Computed values

h-BN [No. 194], carbon atom occupying a nitrogen lattice site complexed with a carbon atom occupying a nitrogen lattice site (CN–CN), at the measured lattice, charge +1, spin 1/2, about C2v symmetry, nucleus: B with 3 N at 1.43 to 1.46 Å, 2.92 Å from the atom with the most spin, mean of 2 alike / r2SCAN on HSE06 geometries (remark: in a test radical the isotropic part was over 25% off the all-electron value) / isotropic ¹¹B hyperfine coupling constant: -3.63 MHz / A_dip(¹¹B) (A∥ = A_iso + 2A_dip): -0.57 MHz